the aqueous cleavage of the Si-O bond of Si(OH)2F-OSiH3 (a cluster model of SiO2) by H3PO4, no further explicit waters, etchant at 1 mol/L, associative path / r2SCAN-D4/SMD//B3LYP-D4 (remark: this method missed its lab check) / maximum Gibbs energy rise from the reactants or any minimum to a later transition state at 25 °C 54.4 kJ mol⁻¹ / log10 of the Eyring rate constant per bond (s⁻¹) at 25 °C and 1 M etchant 3.3
aqueous cleavage of the Ge-Si bond of Ge(OH)-Si at a corner of a ten-atom cage cut from silicon and capped with H, as on a (111) face, with Si elsewhere (a cluster model of SiGe) by HF, 3 additional explicit water molecules, 1 M etchant, direct pathway without adduct formation / LC-ωPBE-D3(BJ)/SMD//B3LYP-D4 (remark: this method missed its lab check; ωB97M-V's barriers for Ge and SiGe are far above those from measured etch rates) / maximum Gibbs energy rise from the reactants or any minimum to a later transition state at 25 °C 171.8 kJ mol⁻¹ / log10 of the Eyring rate constant per bond (s⁻¹) at 25 °C and 1 M etchant -17.3
Si-H oxidation in Si(OSiH3)2(SiH3)-H by H2O2 with HF in water (Si native oxide cluster model), microsolvated with 3 more H2O, 1 mol/L etchant, pre-formed etchant complex, alternative route, oxidation in a single step / r2SCAN-D4/SMD//B3LYP-D4 (remark: this method missed its lab check) / maximum Gibbs energy rise from the reactants or any minimum to a later transition state at 25 °C 87.8 kJ mol⁻¹
Si-Si oxidation in the SiH2(SiH3)-SiH3 silicon cluster model by H2O2(aq), 4 additional explicit waters, etchant concentration 1 mol L⁻¹, via a stepwise oxidation mechanism, not the lowest route located / PBE0-D3(BJ)/SMD//B3LYP-D4 (remark: this method missed its lab check; a structure keeps a stray imaginary mode) / maximum Gibbs energy rise from the reactants or any minimum to a later transition state at 25 °C 113.1 kJ mol⁻¹
aqueous oxidation of the Si-Si bond of SiF3-SiH2BH3⁻ (a cluster model of boron-doped silicon) by peracetic acid, with 3 extra water molecules treated explicitly, 1 mol L⁻¹ etchant, oxidation via a multistep mechanism / ωB97M-V/C-PCM//B3LYP-D4 (remark: this method missed its lab check) / maximum Gibbs energy rise from the reactants or any minimum to a later transition state at 25 °C 81.4 kJ mol⁻¹ / log10 of the Eyring rate constant per bond (s⁻¹) at 25 °C and 1 M etchant -1.5
rupture of the silicon–oxygen bond of the low-k organosilicate model compound Si(CH3)(OH)2-OSiH3 by the OH⁻ anion in an aqueous medium, no extra explicit H2O, [etchant] = 1 M, associative mechanism / ωB97M-V/SMD//B3LYP-D4 (remark: this method missed its lab check; with so few waters the barrier may be far off) / maximum Gibbs energy rise from the reactants or any minimum to a later transition state at 25 °C 56.3 kJ mol⁻¹ / log10 of the Eyring rate constant per bond (s⁻¹) at 25 °C and 1 M etchant 2.9
aqueous cleavage of the Ge-Ge bond of Ge(OH)2-Ge on an edge of a ten-atom cage cut from germanium and capped with H, as on a (100) face (a cluster model of germanium) by OH⁻, 3 additional explicit water molecules, 1 M etchant, associative mechanism / LC-ωPBE-D3(BJ)/SMD//B3LYP-D4 (remark: this method missed its lab check; ωB97M-V's barriers for Ge and SiGe are far above those from measured etch rates) / maximum Gibbs energy rise from the reactants or any minimum to a later transition state at 25 °C 89.0 kJ mol⁻¹ / log10 of the Eyring rate constant per bond (s⁻¹) at 25 °C and 1 M etchant -2.8
aqueous-phase oxidation of the germanium–silicon bond in Ge(SiH3)(OH)2-SiH3 (a model cluster for SiGe) using H2O2 as the oxidant along with NH3, 3 further explicit H2O molecules, [etchant] 1 M, preassociated, alternative path, multistep oxidation pathway / ωB97M-V/SMD//B3LYP-D4 (remark: this method missed its lab check; ωB97M-V's barriers for Ge and SiGe are far above those from measured etch rates) / maximum Gibbs energy rise from the reactants or any minimum to a later transition state at 25 °C 53.6 kJ mol⁻¹
water attack on cluster-modeled SiCN (Si(OH)3-N(CH3)SiH3) with Si-N bond rupture in aqueous solution, associative reaction in pure water with 3 more waters included explicitly / ωB97M-V/C-PCM//B3LYP-D4 (remark: this method missed its lab check; ωB97M-V's Si-N barriers are far below those from measured etch rates) / maximum Gibbs energy rise from the reactants or any minimum to a later transition state at 25 °C 90.4 kJ mol⁻¹ / log10 of the pseudo-first-order Eyring rate constant per bond in s⁻¹ at 25 °C in pure water -3.0
Ge-Si bond oxidation in an aqueous medium with Br2 as the oxidizing agent (SiGe represented by a GeH2(SiH3)-SiH3 cluster), 3 additional explicit water molecules, 1 M etchant, single-step oxidation / r2SCAN-D4/SMD//B3LYP-D4 (remark: this method missed its lab check; ωB97M-V's barriers for Ge and SiGe are far above those from measured etch rates) / maximum Gibbs energy rise from the reactants or any minimum to a later transition state at 25 °C 69.4 kJ mol⁻¹ / log10 of the Eyring rate constant per bond (s⁻¹) at 25 °C and 1 M etchant 0.6
Ge–O bond-breaking reaction Ge(OH)F2-OSiH3 + F⁻ in water (SiGe oxide cluster model), 3 additional explicit H₂O, etchant at 1 mol L⁻¹, alternative pathway (associative) rather than the lowest found / r2SCAN-D4/SMD//B3LYP-D4 (remark: this method missed its lab check) / maximum Gibbs energy rise from the reactants or any minimum to a later transition state at 25 °C 29.4 kJ mol⁻¹
aqueous oxidation of the Si-Si bond of SiH3-SiH3 (a cluster model of silicon) by H2O2 with HCl, microsolvated with 3 more H2O, 1 mol/L etchant, pre-formed etchant complex, alternative route, oxidation in a single step / r2SCAN-D4/SMD//B3LYP-D4 (remark: this method missed its lab check) / maximum Gibbs energy rise from the reactants or any minimum to a later transition state at 25 °C 87.8 kJ mol⁻¹
aqueous-phase hydrolytic cleavage of the Si–F bond of Si(OH)3-F with H3O⁺ as the acid, 1 explicit waters beyond the reactants, c(etchant) = 1 mol/L, associative / ωB97M-V/SMD//B3LYP-D4 (remark: this method missed its lab check; with so few waters the barrier may be far off) / maximum Gibbs energy rise from the reactants or any minimum to a later transition state at 25 °C 110.9 kJ mol⁻¹ / log10 of the Eyring rate constant per bond (s⁻¹) at 25 °C and 1 M etchant -6.6 / log10 of the bimolecular Eyring rate constant per bond (L mol⁻¹ s⁻¹, 25 °C, dilute limit) -6.6
breaking of the silicon–germanium bond of Si(GeH3)2(OH)-GeH3, a cluster mimicking SiGe, by the F⁻ anion with the NH4⁺ cation in water, 3 additional explicit water molecules, 1 M preassociated etchant, associative pathway / r2SCAN-D4/SMD//B3LYP-D4 (remark: this method missed its lab check; ωB97M-V's barriers for Ge and SiGe are far above those from measured etch rates) / maximum Gibbs energy rise from the reactants or any minimum to a later transition state at 25 °C 47.8 kJ mol⁻¹ / per-bond log10 TST rate (rate in s⁻¹) for 1 M preassociated etchant at T = 25 °C 4.4
Si-O bond scission in Si(CH3)(OH)2-OSi(OH)3 (low-k SiCOH cluster model) by aqueous F⁻ in the presence of NH4⁺, 3 additional explicit water molecules, 1 M preassociated etchant, associative pathway / ωB97M-V/SMD//B3LYP-D4 (remark: this method missed its lab check) / maximum Gibbs energy rise from the reactants or any minimum to a later transition state at 25 °C 58.3 kJ mol⁻¹ / per-bond log10 TST rate (rate in s⁻¹) for 1 M preassociated etchant at T = 25 °C 2.6
the aqueous cleavage of the B-O bond of BF2-OSi(OH)3 (a cluster model of borosilicate glass) by F⁻, 3 further explicit waters, etchant at 1 mol/L, associative path / ωB97M-V/C-PCM//B3LYP-D4 (remark: this method missed its lab check; the vibrations don't confirm a saddle) / activation free energy at 25 °C (largest rise from the reactants or any earlier minimum, on or off the pathway) 95.8 kJ mol⁻¹ / log10 of the Eyring rate constant per bond (s⁻¹) at 25 °C and 1 M etchant -4.0
O-O-bond-conserving cleavage of the Si-N bond of Si(NHSiH3)2(OH)-NHSiH3 by H2O2 in water (cluster model of silicon nitride), 3 additional explicit H₂O, etchant at 1 mol L⁻¹, alternative pathway (associative) rather than the lowest found / PBE0-D3(BJ)/SMD//B3LYP-D4 (remark: this method missed its lab check; ωB97M-V's Si-N barriers are far below those from measured etch rates) / maximum Gibbs energy rise from the reactants or any minimum to a later transition state at 25 °C 95.3 kJ mol⁻¹
Si-N bond-breaking reaction in wet etching of silicon nitride (modeled as a Si(NHSiH3)(OH)2-NHSiH3 cluster) by aqueous HF2⁻ with NH4⁺, 3 further explicit H2O molecules, [etchant] 1 M, preassociated, second alternative path, associative pathway / PBE0-D3(BJ)/SMD//B3LYP-D4 (remark: this method missed its lab check; ωB97M-V's Si-N barriers are far below those from measured etch rates) / maximum Gibbs energy rise from the reactants or any minimum to a later transition state at 25 °C 57.2 kJ mol⁻¹
the aqueous cleavage of the Ga-N bond of GaF2(H2O)-NHGa(OH)2(H2O) (a cluster model of GaN) by F⁻, 3 further explicit waters, etchant at 1 mol/L, a path on which the metal first binds the new group / ωB97M-V/SMD//B3LYP-D4 (remark: this method missed its lab check; the metal has fewer neighbors than in many solids, so may react far more easily than its film; the metal may hold too few waters; ωB97M-V's barriers on metals are below measured ones; forms with a further bridge, which can be much lower, were left out) / maximum Gibbs energy rise from the reactants or any minimum to a later transition state at 25 °C 60.6 kJ mol⁻¹ / log10 of the Eyring rate constant per bond (s⁻¹) at 25 °C and 1 M etchant 2.2
aqueous cleavage of the Si-Si bond of SiF-Si at a corner of a ten-atom cage cut from silicon and capped with H, as on a (111) face (a cluster model of silicon) by acid hydrolysis with H3O⁺, 3 additional explicit water molecules, 1 M etchant, associative mechanism / r2SCAN-D4/SMD//B3LYP-D4 (remark: this method missed its lab check; rough, as its top isn't a saddle; a lower path may exist; probably too high, as the hydronium must stay beside the bond) / maximum Gibbs energy rise from the reactants or any minimum to a later transition state at 25 °C 162.3 kJ mol⁻¹ / log10 of the Eyring rate constant per bond (s⁻¹) at 25 °C and 1 M etchant -15.6
hydrolysis of the Si–H bond of the silicon cluster model Si(SiH3)3-H in water, 1 additional explicit water molecule(s), neat water, direct mechanism without adduct / ωB97M-V/C-PCM//B3LYP-D4 (remark: this method missed its lab check) / maximum Gibbs energy rise from the reactants or any minimum to a later transition state at 25 °C 178.8 kJ mol⁻¹ / log10 of the pseudo-first-order Eyring rate constant per bond in s⁻¹ at 25 °C in pure water -18.5
water attack on cluster-modeled InN (InF2(H2O)-NHIn(OH)2(H2O)) with In-N bond rupture in aqueous solution, hydrolysis in pure water, 3 additional explicit water molecules / r2SCAN-D4/SMD//B3LYP-D4 (remark: this method missed its lab check; the metal has fewer neighbors than in many solids, so may react far more easily than its film; the metal may hold too few waters; ωB97M-V's barriers on metals are below measured ones; forms with a further bridge, which can be much lower, were left out) / maximum Gibbs energy rise from the reactants or any minimum to a later transition state at 25 °C 62.9 kJ mol⁻¹ / log10 of the pseudo-first-order Eyring rate constant per bond in s⁻¹ at 25 °C in pure water 1.8
the aqueous cleavage of the Si-Si bond of Si(OH)3-SiF3 (a cluster model of silicon) by OH⁻, 3 further explicit waters, etchant at 1 mol/L, associative path / ωB97M-V/SMD//B3LYP-D4 (remark: this method missed its lab check; a lower path may exist) / maximum Gibbs energy rise from the reactants or any minimum to a later transition state at 25 °C 74.7 kJ mol⁻¹
Si–O bond cleavage in SiF3-OSiH3 (a cluster model of SiO2) by OH⁻ in aqueous solution, 2 additional explicit H₂O, etchant at 1 mol L⁻¹, alternative pathway (associative) rather than the lowest found / PBE0-D3(BJ)/SMD//B3LYP-D4 (remark: this method missed its lab check; rough, as a constrained structure stands in for a saddle) / maximum Gibbs energy rise from the reactants or any minimum to a later transition state at 25 °C 69.9 kJ mol⁻¹